First-principles data

compound	symmetry	system	functional	remark	result
Ga3Co4Mn	R-3m, #166	-	r2SCAN	-	lowest Γ-point phonon frequency excluding acoustic modes (imaginary reported as negative) 132.8 cm⁻¹
TlYSTe	R3m, #160	-	WC	-	hole effective mass mh* harmonically averaged over directions 0.323 m_0
LaGeS	P4/nmm	-	HISS	-	cell volume per atom 24.1 Å^3/atom
Ba4C3F	Pm-3m, #221	-	HSE06	-	calculated energy band gap 0.00 eV
AlNb	Pnma, #62	-	HSE06	-	cell volume per atom 16.6 Å^3/atom
GaCo2Ge2	P-3m1, #164	-	SevenNet-l3i5 (machine-learned potential)	-	K0 125 GPa
Ti3Pd	Pm-3n	-	SCAN+rVV10	-	near-Fermi-level density of states (DOS, window half-width ≈ 0.4 eV) 1.226 states/eV per atom
wurtzite CdSe	-	(0001) biaxial strain, ε∥ = -1.5%, ε⊥ = 0	PBEsol	-	avg. NN distance rNN 2.602 Å; smallest first-neighbour distance of cadmium 2.602 Å; maximum first-shell bond length around cadmium 2.609 Å
Pb4PtPd3	Pm, #6	-	r2SCAN	-	E_form -0.29 eV/atom
Ca4TeO3	Pm-3m, #221	-	SOGGA	-	E_form -1.96 eV/atom
InNaCs2H6	Fm-3m, #225	pressurized to 1.5 GPa	PBEsol	without LO-TO splitting	ω_max(Γ) 1376 cm⁻¹
Fe4HfSi3	P4/mmm	-1% biaxial strain in the (001) plane	r2SCAN	-	lowest Γ-point phonon frequency excluding acoustic modes (imaginary reported as negative) 182.4 cm⁻¹